With hybrid DFT (HSE06), we obtain for orthorhombic BeBrF [#19] a V/N of 19.4 Å³/atom.